* Ni2AuCu [Cmmm]: PET-OMat-S (machine-learned potential) lowest zone-centre optic mode frequency (negative when imaginary) 72.56 cm-1
* Ta3Nb3Ir2 [R32]: MACE-MPA-0 (machine-learned potential) (remark: without LO-TO splitting) highest Γ-point phonon frequency 242 cm-1